DFT results

acid ionization [Sn(OH)2(H2O)](aq) ⇌ H⁺(aq) + [Sn(OH)3]⁻(aq) | DLPNO-CCSD(T)/CBS//B3LYP-D4 plus ωB97M-V/SMD solvation with no outer waters and a literature proton hydration energy (remark: the same calculation in ωB97M-V/SMD missed its lab check; the method's mean absolute error on like measurements is 4.4 log units) | pKa at 25 °C 8.5
conversion of aqueous [Ru(C2H7O7P2)(H2O)5]²⁺ to [Ru(C2H6O7P2)(H2O)4]⁺ and H⁺ accompanied by loss of one H2O, ligand, in any protonation state: 1-hydroxyethane-1,1-diphosphonate | r2SCAN-D4/SMD//B3LYP-D4 with no outer waters and a literature proton hydration energy (remark: the same calculation in ωB97M-V/SMD missed its lab check; the method's mean absolute error on like measurements is 4.0 log units) | pKa at 25 °C -7.3
acid dissociation [La(HO2)(H2O)7]²⁺ ⇌ [La(HO2)(OH)(H2O)6]⁺ + H⁺ in water, ligand, in any protonation state: peroxide | PBE0-D3(BJ)/SMD//B3LYP-D4 with 12 explicit outer waters (remark: the same calculation in ωB97M-V/SMD missed its lab check; the method's mean absolute error on like measurements is 2.2 log units) | pKa at 25 °C 6.8
the aqueous equilibrium CH3N5 ⇌ CH2N5⁻ + H⁺, ligand, in any protonation state: 5-aminotetrazolate | PBE0-D3(BJ)/SMD//B3LYP-D4 with 12 explicit outer waters (remark: the method's mean absolute error on like measurements is 1.6 log units) | pKa at 25 °C 5.6